Computed values

formula, space group, case, method, remark, computed band gap [eV], measured
Ti1 W2, "I4/mmm, tetragonal", -, HSE06, -, 0.00, -
S5 Se1 Sn3, "P31m, trigonal", -, r2SCAN+D3(BJ)-ATM+SOC, -, 1.72, -
RuAgCu2, -, "(11-20) film, about 8 Å thick, with Pt for the outermost Ag", HISS, -, 0.00, -
Bi1 In1, "P4/nmm, tetragonal", -, vdW-DF3-opt1, -, 0.00, -
Mg2NiCu, Fm-3m, "(110) surface, 8.7 Å film", HSE06, -, 0.00, -
Co(111) surface, "Fm-3m, cubic", 6.0 Å film, PBEsol+SOC, -, 0.00, "bulk Co (A1, Fm-3m): band gap = 0 eV (metallic, no gap)"
Ga3 Hf4 V1(101) surface, "I4/mcm, tetragonal", 11.6 Å film, r²SCAN, -, 0.00, -
SrMg6In2, P4/mmm, -, HSE06, -, 0.00, -
As2 La4 S1 Te1(110) surface, "Imma, orthorhombic", 15.3 Å film, HISS, -, 0.00, -
Ba2GeO2Te2, P21/m, "(110) surface, 9.3 Å film", r²SCAN, -, 1.19, -
Cu1 Ti2 W1, "P4/mmm, tetragonal", -, vdW-DF2, -, 0.00, -
Ba1 Ge1 P1 Rh2, "I4mm, tetragonal", -, LDA, -, 0.00, -
Bi1 In4 O8 Sb3, "R-3m, rhombohedral", -, HSEsol, -, 0.00, -
O6 Ti2 U1(110) surface, "C2/m, monoclinic", 3.4 Å film, GGA-PBEsol, doubtful: the gap is so narrow that the bands may be crossed or inverted, 0.04, -
Ni2 Ti3 Zr2, "C2/m, monoclinic", -, HSE06, -, 0.00, -
Mg1 Ni2 Zr1(110) surface, "Fm-3m, cubic", 4.4 Å film, HSE06, -, 0.00, -